First-principles data

We ran HSE06 on BiMgNbO6 (No. 113) and found that its calculated band gap Eg is 1.82 eV.